DFT results

| Formula | Space group | System | Method | Computed bandgap energy [eV] | observed |
|---|---|---|---|---|---|
| NiCoAl | Cmcm | - | PBEsol | 0.00 | - |
| Ba₂BiSbO₅ | P2₁ | - | HSE06 | 3.00 | - |
| BaCu₂S₂ | I4₁/amd | - | TASK | 2.37 | BaCu2S2 (phase not stated): band gap = 2.3 eV |
| BiPO₄ | Cmcm | - | HSE06 | 5.15 | BiPO4 (phase not stated): band gap = 4.2 eV (approximate value) |
| SrInO6I | P312 | - | HSE06 | 4.21 | - |
| TiNbMoAl₅ | P4/mmm | - | HSEsol | 0.00 | - |
| CNb₂ | P-3m1 | - | vdW-DF-cx | 0.00 | NbC0.5 (alloy, orthorhombic): band gap = 0 eV (a metal, no gap) |
| Au₂ScF₅ | Immm | at 6 GPa | HSE06 | 1.44 | - |